DFT results

[DFT (r2SCAN)] La2RhPd (space group P21/m): modulus of rigidity = 18.6 GPa, modulus of elasticity in tension = 51.4 GPa, Poisson's ratio = 0.38, crystal density = 8.20 g cm⁻³, bulk modulus (K) = 72.3 GPa, AU = 0.85
[DFT (r2SCAN)] NbRhSn half-Heusler: modulus of rigidity = 70.8 GPa, modulus of elasticity in tension = 186 GPa, Poisson's ratio = 0.32, crystal density = 8.91 g cm⁻³, bulk modulus (K) = 170 GPa, AU = 0.01; vs expt.: density 9.06 g/cm³ (AgAsMg type, powder, X-ray density)
[r²SCAN+U] triclinic CrTa2O5N (space group No. 1): modulus of rigidity = 114 GPa, modulus of elasticity in tension = 294 GPa, Poisson's ratio = 0.29, crystal density = 8.33 g cm⁻³, bulk modulus (K) = 232 GPa, AU = 1.5
[DFT (r2SCAN)] BaCa2Si6 (space group Immm): modulus of rigidity = 32.4 GPa, modulus of elasticity in tension = 81.7 GPa, Poisson's ratio = 0.26, crystal density = 3.04 g cm⁻³, bulk modulus (K) = 54.4 GPa, AU = 0.81
[DFT (r2SCAN)] KLi3PbO4 (space group P-1): modulus of rigidity = 36.5 GPa, modulus of elasticity in tension = 92.9 GPa, Poisson's ratio = 0.27, crystal density = 4.97 g cm⁻³, bulk modulus (K) = 66.0 GPa, AU = 0.34
[DFT (r2SCAN)] monoclinic Hf2PtCu (space group No. 11): modulus of rigidity = 55.3 GPa, modulus of elasticity in tension = 149 GPa, Poisson's ratio = 0.35, crystal density = 14.3 g cm⁻³, bulk modulus (K) = 162 GPa, AU = 2.5
[DFT (r2SCAN)] tetragonal CaCrFeP2 (space group No. 119): modulus of rigidity = 46.6 GPa, modulus of elasticity in tension = 111 GPa, Poisson's ratio = 0.19, crystal density = 4.23 g cm⁻³, bulk modulus (K) = 54.1 GPa, AU = 1.1
[r²SCAN+rVV10] monoclinic C3H13CaO11P (space group No. 4): modulus of rigidity = 14.3 GPa, modulus of elasticity in tension = 37.6 GPa, Poisson's ratio = 0.31, crystal density = 1.89 g cm⁻³, bulk modulus (K) = 32.6 GPa, AU = 0.62